## α-cristobalite SiO2(101) surface with a single-silanol density of 4.9 nm⁻², reaction O-Hf(OMe)3* + H2S → O-Hf(OMe)2(SH)* + MeOH (co-reactant's ligand exchange; following O-H* + Hf(OMe)4 → O-Hf(OMe)3* + MeOH; the grafted Hf is bonded to one O and one OH of the surface), A = 1.63 nm² per surface cell
RPBE//r2SCAN+rVV10 results
remark: r2SCAN+rVV10 missed its lab check on barriers
Ea (relative to the adsorbed state): 0.17 eV
ETS relative to separated reactants: 0.33 eV
Ea,rev (from adsorbed products): 0.36 eV
energetic span of the reaction path, desorption included (largest rise from any state to a later one): 0.33 eV

## Si(100)-(2×1):H with one H per dimer atom, reaction MoOF4 → MoOF4* (in which the surface's Si-H bond parts), A = 1.18 nm² per cell
rev-vdW-DF2//r2SCAN+rVV10 results
remark: r2SCAN+rVV10 missed its lab check on barriers; a higher saddle may lie on the way; a spin crossing wasn't calculated; an electron probably moves on adsorption; its electronic state is in doubt; the path was followed in a higher electronic state
activation energy Ea referenced to the adsorbed state: 1.29 eV

## Si3N4 (amorphous, surface NH2: 4.3 nm⁻², surface NH: 4.3 nm⁻²), etch step (*N)2SiF2 + HF(g) + H2O(g) → (*N)SiF3 + *NH + H2O(g) (HF breaking the Si-N back bond, with H2O as the proton's relay; once the site has reacted with 1 HF), fourfold-coordinated Si, initially 1.59/1.61 Å from its F neighbors and 1.73/1.75 Å from its N neighbors, 1.73 Å bond dissociates, 1.16 nm² simulation cell
rev-vdW-DF2//r2SCAN+rVV10 results
remark: r2SCAN+rVV10 missed its lab check on barriers; its edge-sharing tetrahedra may be unusually reactive; one patch of a glass that a learned potential made; one site of one small amorphous model; the surface is metastable, as it has a lower form
forward barrier from the adsorbed state: 1.25 eV
TS energy relative to isolated reactants: 0.18 eV
Ea,rev (from adsorbed products): 0.76 eV

## amorphous Al2O3 with 7.2 OH per nm², reaction OH* + phenol → OPh* + H2O, 1.11 nm² cell
optB88-vdW//r2SCAN+rVV10 results
remark: r2SCAN+rVV10 missed its lab check on barriers; includes a surface proton's move; one patch of a glass that a learned potential made; the slab has a lower form
activation energy Ea referenced to the adsorbed state: 0.86 eV